{"compound": "amorphous InGaZnO4 generated with a cooling rate of 270 K/ps", "system": "O atom (bonded to 3 In and 1 Ga; 3.28 Å from the defect) at interstitial H (charge +1; as a hydroxyl; nearest metals Ga at 2.3 Å, Ga at 2.5 Å, In at 3.2 Å, Ga at 3.4 Å and In at 3.5 Å)", "method": "LAK on r²SCAN geometries", "remark": "such values missed their lab check; a learned potential made the glass; includes a lasting rearrangement of the glass", "¹⁷O quadrupolar coupling constant C_Q [MHz]": 2.36}